## TiNb5Co4Ni2 in Imm2
PET-OMat-S (machine-learned potential) results
formation energy from the elements: -0.16 eV per atom

## Tl2TaCl6 in P-3m1
r2SCAN results
formation energy from the elements: -1.37 eV per atom